tetragonal Al6CuTi (P4/mmm) / HISS / theoretical band gap: 0.00 eV
orthorhombic CNTi2 (Pmma) / rMS-RPBEl / theoretical band gap: 0.00 eV
tetragonal AgF4Na (I4/mcm) / hybrid DFT (HSE06) / theoretical band gap: 3.41 eV
orthorhombic Ga2LuN3 (Imm2), at the lattice parameters of LuAl2N3 / AM05 / theoretical band gap: 1.98 eV